Compound & Symmetry & Functional & DOS within ~0.4 eV of E_F [states/eV per atom] & Arithmetic mean of the Voigt and Reuss shear moduli [GPa] & VRH Young's modulus [GPa] & Poisson's ratio (Voigt–Reuss–Hill average) & Longitudinal acoustic velocity (polycrystalline average) [km/s] & Transverse acoustic velocity v_T in polycrystalline form [km/s] \\
\hline
orthorhombic SnZn5Ca5Li & Imm2, No. 44 & DFT-PBEsol & 0.549 & 19.54 & 49.72 & 0.272 & 3.950 & 2.209 \\